Calculated properties

| Crystal | Case | Theory | P Bader charge averaged over 4 atoms located 2.5 Å from the center of the defect [e] | In Bader charge averaged over 11 atoms located 4.2 Å from the center of the defect [e] |
|---|---|---|---|---|
| indium(III) phosphide (InP) | tin-on-indium substitution (Sn$_\text{In}$), q = +1 | DFT-r2SCAN | -0.82 | 0.82 |